Compound, Method, Remark, Valence band step from the substrate to the film [eV], Conduction band step from the substrate to the film [eV]
P21/m In6S7(101) on F-43m AlP(110), r2SCAN+rVV10 with HSE06 band edges, -, 0.82, -0.74
Ga2AsP(100) [P-4m2] [zincblende (110)]/AlInP2(100) [P-4m2] [zincblende (110)] interface, HSE06, not checked against measurements, 0.42, 0.00